First-principles data

With PET-MAD-S 1.6 (machine-learned potential), we obtain for Ga2AlB2P5 in R3m a volume of 16.7 Å³/atom.